Simulation summary

Calculations on the (01-12) surface of delafossite CuCoO2 (R-3m) with PET-MAD, on structures that it relaxed and DFT didn't (remark: on (01−12), with the saddle 0.62 eV below the gas) yield a H₂O dissociation barrier starting from the gas-phase molecule, with energies and relaxed structures from a machine-learned interatomic potential of 0.00 eV. With PET-MAD (on structures that it relaxed, not DFT), we obtain for the (111) facet of maldonite (Au₂Bi) a H₂O dissociation barrier starting from the gas-phase molecule, with energies and relaxed structures from a machine-learned interatomic potential of 1.27 eV and a dissociation barrier of adsorbed H₂O (MLIP, on MLIP-relaxed structures) of 1.51 eV.